Computed values

At the rev-vdW-DF2//r²SCAN+rVV10 level, HfI$_4$/a-SiO$_2$ with 4.1 surface Si-CH$_3$ groups per nm² (coverage 0.69 per nm², intact) (remark: not checked against measurements; one small patch, and a learned potential made the glass; at best metastable, as a reacted form is lower in r2SCAN+rVV10) shows an adsorption energy (negative if bound) of -0.66 eV.
At the LDA level, wurtzite AlN with Sc on 8.33% of the cation sites ((0001) film at +1% biaxial strain, one quasi-random Al44Sc4N48 cell) (remark: not checked against measurements) shows a static permittivity perpendicular to c (at fixed strain) of 8.66 and a static permittivity along c (at fixed strain) of 10.77.
According to HSE06 (relaxed in HSE06), F on O's site in amorphous InGaZnO4 (at an O site originally bonded to Zn at 1.91 Å, In at 2.09 Å, In at 2.18 Å, In at 2.27 Å) (remark: a learned potential made the glass; not checked against measurements; one site in one model) has a reaction energy of filling the O vacancy (negative if favourable) (from ½F2, charge 0 when empty and +1 when filled, Fermi level at the conduction band minimum) of -3.82 eV and a reaction energy of filling the O vacancy (negative if favourable) (from ½F2, charge +2 when empty and +1 when filled, Fermi level at the conduction band minimum) of -5.19 eV.
At the PBE0-D3(BJ)//ωB97X-D3(BJ) level, the electron-attachment-induced fragmentation of vapor-phase CoClBr$_2$ into CoClBr⁻ and neutral Br (remark: not checked against measurements) shows a thermochemical threshold energy at 0 K of -1.03 eV.
According to DD-RSH-CAM, interstitial F in zinc-blende AlAs (F-43m) has a distance from the F atom to its nearest neighbour, Al (charge +1) of 1.71 Å and a distance from the F atom to its nearest neighbour, Al (charge -1) of 2.05 Å.
At the r²SCAN+rVV10 level, a wurtzite GaN (10-10) slab model (space group P63mc, 4 cation layers, no substrate) (bare) (remark: not checked against measurements; the k-mesh can miss a band edge) shows an ionisation energy (mean of both faces) of 5.89 eV, an electron affinity (mean of both faces) of 3.99 eV and a computed band gap (counting any surface states) of 1.90 eV.
At the r²SCAN level, a freestanding (101) thin film (t = 0.59 nm) of WSi$_2$ (No. 139) (6 atomic layers, both faces Si-terminated and cut 0.99 Å above the next W layer, 300 K, current along [010], by projection on atomic spheres) shows a share of the ballistic conductance (layer 1 from the top, Si) of 8.6 %, a share of the ballistic conductance (layer 2 from the top, W) of 37.7 % and a share of the ballistic conductance (layer 3 from the top, Si) of 3.7 %.
At the HSE06 level, interstitial H in amorphous In-Ga-Zn oxide (In:Ga:Zn = 1:4:1) (mean over 6 sites with 1 In + 1 Ga around the hydroxyl's O, Fermi level at the conduction band minimum, against ½H2) (remark: a learned potential made the glass; not checked against measurements) shows a formation energy (charge +1) of -0.50 eV.
According to r²SCAN+rVV10//rev-vdW-DF2, the elementary step N$_2$* → 2 N* on RhAl(110) with mixed Al/Rh termination (remark: the same calculation in rev-vdW-DF2 missed its lab check; a much lower path may exist) has an activation barrier from the adsorbed reactant of 3.31 eV and an energy of the transition state relative to the gas-phase reactant of 2.67 eV.
According to r²SCAN+rVV10, a free-standing (0001) film of 6 cation layers cut from layered hexagonal (P63/mmc) AlN (indexed on a 3.3 × 3.3 × 4.1 Å cell, bare) (remark: the same calculation in HSE06 missed its lab check; the k-mesh can miss a band edge) has an ionisation energy (from the bulk band edge, mean of both faces) of 5.03 eV.
According to ωB97M-V//ωB97X-D3(BJ), the I⁻ + SnI$_3$ dissociation channel of isolated SnI$_4$⁻ (remark: not checked against measurements) has a dissociation energy at 0 K of 2.01 eV.
According to scalar-relativistic r²SCAN, a pair of neutral O and Ca atoms in vacuum (lowest electronic state found) has a highest occupied orbital energy (0.1 Å apart) of -2.03 eV, a highest occupied orbital energy (0.125 Å apart) of -4.01 eV, a highest occupied orbital energy (0.15 Å apart) of -4.17 eV, a highest occupied orbital energy (0.2 Å apart) of -4.40 eV, a highest occupied orbital energy (0.25 Å apart) of -4.48 eV and a highest occupied orbital energy (0.3 Å apart) of -4.49 eV.
According to ωB97X-D3(BJ), the pre-reaction complex for the gas-phase abstraction reaction RhH(CO)$_4$ + CH$_3$ → Rh(CO)$_4$ + CH$_4$ (doublet) has an entropy at 298 K and 1 bar relative to the separated reactants of -78.1 J/(mol K), a total Hirshfeld charge on the first reactant's atoms of -0.01 e and a net spin population on the first reactant's atoms of 0.04.
At the HSE06 ΔSCF on r²SCAN geometries level, substitutional fluorine on the oxygen site complexed with substitutional silicon on the indium site in bixbyite In$_2$O$_3$ (No. 206) (charge +2, on the In site with 6 O at 2.13 to 2.23 Å, atom: F with 3 In at 2.16 to 2.23 Å, 4 O at 2.64 to 2.79 Å and 1 Si at 2.80 Å, part of the defect) (remark: such values missed their lab check, which had only other elements) shows a core-level F 1s binding-energy shift (relative to F on O's site at charge +1) of 0.06 eV.
According to ωB97M-V//ωB97X-D3(BJ), dissociative electron capture by gaseous C$_2$F$_3$Br to give C$_2$F$_3$ + Br⁻ (parent molecule: bromotrifluoroethylene) (remark: not checked against measurements) has a thermochemical threshold energy at 0 K of 0.25 eV.
According to PBEsol (partly with r²SCAN force constants) + T-matrix, Fe on Si's site in 4H-SiC (P63mc) (4H polytype, hexagonal (h) Si site, charge -1, 5 unpaired electrons) (remark: not checked against measurements; the defect's scattering is probably a little low; a weak resonance can come from the cell's size; leaves out scattering by the defect's spin or reorientation) has a resonant phonon-scattering frequency of 6.0 THz.
At the LAK on r²SCAN geometries level, an O atom (bonded to 1 Ga and 2 Zn at 1.82 to 1.95 Å) in amorphous In-Ga-Zn-O (In:Ga:Zn = 2:1:2) (defect-free, quenched sample 2) (remark: such values missed their lab check; a learned potential made the glass) shows a quadrupole coupling C_Q of ¹⁷O of 4.58 MHz.
According to detailed balance with unit sticking on r²SCAN+rVV10//rev-vdW-DF2, Hacac(ads) on Mo(111) (Hacac: acetylacetone (enol)) (remark: the same calculation in rev-vdW-DF2 missed its lab check on binding energies) has a log10 of the desorption rate constant in s⁻¹ (200 °C) of -11.6, a log10 of the desorption rate constant in s⁻¹ (300 °C) of -6.3 and a log10 of the desorption rate constant in s⁻¹ (400 °C) of -2.5.
According to PBE0-D3(BJ), the gas-phase reaction ZnCl(OEt) → ZnHCl + MeCHO (remark: not checked against measurements) has a reaction enthalpy at 298 K of 84.9 kJ/mol and a reaction entropy at 298 K and 1 bar of 144 J/(mol K).
According to rev-vdW-DF2, the NiSi(010) surface step CH$_3$O(ad) → CH$_3$(ad) + O(ad) (Ni/Si-terminated, cell edges b < a < c) has a C-O distance in the transition state (breaking bond) of 2.29 Å, a magnitude of the transition state's imaginary frequency (rigid slab) of 238 cm-1, a net Bader charge on the adsorbate in the transition state of -1.35 e and a zero-point correction to the forward barrier of -0.16 eV.
According to optB88-vdW//rev-vdW-DF2, cyclo[C(CH2CH3)CH2CH2CH2CHCH] adsorbed on Ru(0001) (remark: the same calculation in rev-vdW-DF2 missed its lab check) has a formation energy (against CH4(g) and H2(g)) of 4.85 eV.
According to r²SCAN ΔSCF on r²SCAN+rVV10 geometries, an O atom (in C5MoO5; bonded to C, and to Si of the surface) of reacted Mo(CO)6 (split into C5MoO5 (on Si) and CO (on Si)) on adsorbate-free Si(100) with buckled Si-Si dimers in a p(2×2) arrangement (coverage 0.85 per nm²) (remark: not checked against measurements; other products may be lower) has a core-level O 1s binding-energy shift (relative to O bonded to C in gaseous hexacarbonylmolybdenum) of -1.14 eV, an initial-state part of the O 1s shift (relative to O bonded to C in gaseous hexacarbonylmolybdenum) of 0.76 eV and a final-state (screening) part of the O 1s shift (relative to O bonded to C in gaseous hexacarbonylmolybdenum) of -1.90 eV.
According to one-shot HSE06 on r²SCAN+rVV10 orbitals and geometries, a free-standing (101) film of 6 cation layers cut from rutile (P42/mnm) TiO2 (2×1 cell, with 1 NH3 taken up on each face per 50 Å² cell) (remark: this method missed its lab check; sensitive to the arrangement of H; the k-mesh can miss a band edge) has an ionisation energy (from the bulk band edge, mean of both faces) of 6.29 eV.
According to HSE06 on r²SCAN geometries, an O atom (bonded to 1 Ga and 2 Zn; to 2 Ga and 1 Zn without the defect; 2.34 Å from the defect) at interstitial H (charge -1; as a hydroxyl; nearest metals Ga at 2.4 Å, Ga at 2.4 Å, Zn at 2.9 Å, Ga at 2.9 Å and Ga at 3.3 Å) in amorphous oxide of Ga and Zn in the atomic ratio 5:1 (remark: such values missed their lab check; a learned potential made the glass; metals trap two of the electrons, and in HSE06 such forms are almost never as stable as charge +1) has a quadrupole coupling C_Q of ¹⁷O of 5.00 MHz.
According to RPBE + transition-state theory with r²SCAN vibrations, TaSi2 (P6222) (0.2 at.% excess Si) (remark: the same calculation in r2SCAN missed its lab check on diffusion in compounds; a lower path may exist) has a Arrhenius activation energy at 300 °C of the net-transport (not tracer) diffusivity of whole formula units (in the basal plane) of 4.89 eV, a log10 of the net-transport (not tracer) diffusivity of whole formula units in cm²/s at 100 °C (in the basal plane) of -66.7, a log10 of the net-transport (not tracer) diffusivity of whole formula units in cm²/s at 300 °C (in the basal plane) of -44.1 and a log10 of the net-transport (not tracer) diffusivity of whole formula units in cm²/s at 400 °C (in the basal plane) of -37.7.
According to optB88-vdW//r²SCAN+rVV10, the reaction O-H* + Hf(OtBu)4 → O-Hf(OtBu)3* + tBuOH (Hf(OtBu)4 = tetrakis(tert-butoxo)hafnium) at a full inhibitor layer of butylphosphonic acid (bound by BuPO3H2 + OH* → PC4H10O3* + H2O; 3.3 per nm²), less one molecule per cell, on amorphous HfO$_2$ with 6.7×10¹⁴ OH/cm² (1.19 nm² cell) (remark: not checked against measurements; a surface atom is drawn up, over an unknown barrier; one patch of a glass that a learned potential made) has a reaction energy (from the separated reactants to the adsorbed products) of -1.22 eV.
According to r²SCAN+rVV10, CO adsorbed on fluorinated α-Al2O3(0001), with 15.3 bridging F per nm² (coverage 0.73 per nm², intact) has a net Bader charge on the adsorbate of 0.01 e and a vacuum level shift on adsorption of 0.00 eV.
According to HSE06, substitutional carbon on the oxygen site complexed with an oxygen-site vacancy in HfZrO$_4$ (No. 7) (polar orthorhombic phase, Hf and Zr in alternate (001) planes, charge -1, spin 1/2, on the O site with 1 Hf and 2 Zr at a mean 2.11 Å and the O site with 2 Hf and 2 Zr at a mean 2.19 Å, about C1 symmetry, nucleus: Zr with 6 O at 2.11 to 2.23 Å, with the most spin) (remark: this charge is never the stable one; the isotropic part lacks core polarization) has an axial ⁹¹Zr hyperfine coupling b (A∥ = a + 2b) of -17.6 MHz.
According to PBEsol, a pseudomorphic monolayer of Cu on Ta(110) (remark: the added element's arrangement is assumed) has a work function of 3.87 eV.
According to HSE06 on r²SCAN+rVV10 geometries, Li in place of Zn at the 180° domain wall on (10-10) in wurtzite ZnO (the zigzag inversion boundary IDB*, charge -1, one defect per 101 Å² of wall, wall moving held flat) (remark: not checked against measurements; uncorrected for its images' field, which can attract the wall) has a barrier for the wall to step through the defect (easier direction) of 1.359 eV, a barrier for the wall to step through the defect (harder direction) of 1.488 eV, a highest overall climb for the wall to pass the defect (easier direction) of 1.547 eV and a highest overall climb for the wall to pass the defect (harder direction) of 1.555 eV.
According to harmonic transition-state theory on r²SCAN+rVV10//rev-vdW-DF2, the reaction cyclo[CH$_2$CH$_2$CH$_2$CHCH]* → cyclo[CH$_2$CH$_2$CHCHCH]* + H* on Si-terminated NiSi$_2$(111) (remark: the same calculation in rev-vdW-DF2 missed its lab check on barriers) has a log10 of the forward rate constant in s⁻¹ (200 °C) of 4.2, a log10 of the forward rate constant in s⁻¹ (300 °C) of 5.9, a log10 of the forward rate constant in s⁻¹ (400 °C) of 7.1, a log10 of the backward rate constant in s⁻¹ (300 °C, per site at unit coverages) of 6.4 and a log10 of the reaction probability per collision from the gas (300 °C) of -0.9.
At the rev-vdW-DF2//r²SCAN+rVV10 level, the reaction MoO2Cl* + H2 → MoHOCl(OH)* on amorphous WO3 with 4.1 OH per nm² (a model of tungsten's native oxide), carrying the product of O-H* + MoO2Cl2 → O-MoO2Cl* + HCl (1.46 nm² cell) (remark: not checked against measurements; one patch of a glass that a learned potential made; the precursor's own reaction is doubtful) shows an activation barrier (from the adsorbed state) of 1.78 eV, a transition-state energy (relative to the separated reactants) of 1.74 eV and a reaction energy (from the separated reactants to the adsorbed products) of 0.63 eV.